We ran DFT-r2SCAN on orthorhombic Mg2Cu3In (space group Cmmm, No. 65) and found that its bulk modulus is 86 GPa.